First-principles data

Task: estimate the SCAN result for PbAg2GeO4 (space group I222, No. 23) (at 16 GPa).
Answer: atomic volume 13 Å3/atom

Q: What does PET-OMat-S (machine-learned potential) give for InGa3P2Sb2 (space group Cmm2) (-3% uniaxial strain along [100])?
A: The atomic volume is 26 Å3/atom.